Simulation summary

Q: What does r²SCAN give for InGeSbTe3 (space group P3m1)?
A: The formation energy per atom is -0.13 eV per atom.

Q: What does RPA@r²SCAN give for RhW (space group P4/mmm)?
A: The formation energy per atom is -0.15 eV per atom.

Q: What does GGA-PBEsol give for RhRbS2 (space group R-3m)?
A: The formation energy per atom is -0.80 eV per atom.

Q: What does MACE-MPA-0 (machine-learned potential) give for PdBaO3 (space group P6_3/mmc)?
A: The formation energy per atom is -1.54 eV per atom.

Task: estimate the r²SCAN result for Al2In2N3As (space group C2).
Answer: formation energy per atom -0.60 eV per atom

Q: What does MS0 give for Mo5Nb2Ta (space group I4/mmm)?
A: The formation energy per atom is -0.13 eV per atom.

Q: What does r²SCAN+D3(BJ) give for MnCaAs (space group P4/nmm) (remark: doubtful)?
A: The formation energy per atom is -0.87 eV per atom.

Q: What does DFT-LDA give for WN (space group Fm-3m)?
A: The formation energy per atom is -0.14 eV per atom.
In the lab, WN (phase not stated) shows a formation enthalpy of -24 kJ/mol.

Task: estimate the r²SCAN result for Ga4InAs2Sb3 (space group R3m).
Answer: formation energy per atom -0.29 eV per atom

Task: estimate the GGA-PBEsol result for InCoPt2 (space group P4/mmm).
Answer: formation energy per atom -0.18 eV per atom

Q: What does r²SCAN+D3(BJ) give for ZrSn2Te6 (space group C2/m) (remark: doubtful: it relaxed to a cell whose proportions differ from the given one's by over 8%)?
A: The formation energy per atom is -0.41 eV per atom.

Q: What does GGA-PBEsol give for Ti3MoRu2 (space group Cmmm)?
A: The formation energy per atom is -0.53 eV per atom.